Simulation summary

DD-r²SCANH with spin-orbit coupling run on 2H delafossite copper(I) aluminate finished: theoretical band-gap energy = 3.99 eV
hybrid DFT (HSE06) run on Mg2InSbN4 (space group Pc) finished: theoretical band-gap energy = 2.34 eV
hybrid DFT (HSE06) run on Ho2O2Se (space group P-3m1) (remark: 4f levels left out) finished: theoretical band-gap energy = 3.14 eV
r²SCAN0 run on Sc₈TiSi₇O₂₈ (space group Cm), non-spin-polarized finished: theoretical band-gap energy = 7.31 eV
HSE06+D3 run on AgGaTeSe (space group I2₁2₁2₁) finished: theoretical band-gap energy = 1.42 eV
r²SCAN+rVV10 run on niobium boride Nb₅B₆ (space group Cmmm) finished: theoretical band-gap energy = 0.00 eV
GW (G₀W₀@r²SCAN) run on rubidium tin oxide Rb₄SnO₄ (space group P1̄), start: r²SCAN finished: theoretical band-gap energy = 4.70 eV
hybrid DFT (HSE06) run on InGa11Si36C36N12 (space group Cm) finished: theoretical band-gap energy = 3.57 eV
DD-r²SCANH with spin-orbit coupling run on strontium hafnium oxide Sr₂Hf₇O₁₆ (space group R3̄) finished: theoretical band-gap energy = 7.11 eV
hybrid DFT (HSE06) run on Ag3VO4 (space group I-42m) finished: theoretical band-gap energy = 1.99 eV
hybrid DFT (HSE06) run on HfSe₂S (space group P2₁/m) finished: theoretical band-gap energy = 1.23 eV
r²SCAN+rVV10 run on antiperovskite Ca3PbO (space group Pm-3m) finished: theoretical band-gap energy = 0.16 eV
hybrid DFT (HSE06) run on barium bismuth indium selenide Ba₂BiInSe₅ (space group Cmc2₁) finished: theoretical band-gap energy = 1.82 eV; vs measured: optical gap = 1.4 eV (powder, 298 K, diffuse reflectance)
r²SCAN+rVV10 run on magnesium scandium aluminum oxide MgScAlO₄ (space group P2₁/m) finished: theoretical band-gap energy = 4.94 eV
hybrid DFT (HSE06) run on potassium palladium selenide K₂Pd₃Se₄ (space group Fddd) finished: theoretical band-gap energy = 1.52 eV
hybrid DFT (HSE06) run on MgIn₂Se₄ (magnesium indium selenide) (space group R3̄m) finished: theoretical band-gap energy = 1.21 eV
hybrid DFT (HSE06) run on ordered CuTe₀.₂₅S₀.₇₅ (space group Pmn2₁) finished: theoretical band-gap energy = 0.00 eV
hybrid DFT (HSE06) run on Ag₆(TeO₆)(O₂) (space group R3̄) finished: theoretical band-gap energy = 0.67 eV
DFT (r2SCAN) run on Mn4FeGa (space group Cmmm), no spin finished: theoretical band-gap energy = 0.00 eV
hybrid DFT (HSE06) run on gadolinium gallium molybdenum oxide Gd₇GaMo₁₂O₄₈ (space group Cm) finished: theoretical band-gap energy = 5.01 eV
DFT (r2SCAN) run on ordered Ge₀.₅Si₀.₅O₂ (space group P3₁21) finished: theoretical band-gap energy = 5.17 eV
evGW0 run on zinc-blende gallium(III) arsenide (space group F4̄3m) finished: theoretical band-gap energy = 1.56 eV; vs measured: band gap = 1.42 eV (300 K, bulk)
GW (G₀W₀@r²SCAN) run on calcium magnesium titanium oxide CaMgTi₂O₆ (space group R3), start: r²SCAN finished: theoretical band-gap energy = 5.92 eV
G0W0 with spin-orbit coupling run on LuBiO4 (space group P2/c) finished: theoretical band-gap energy = 2.01 eV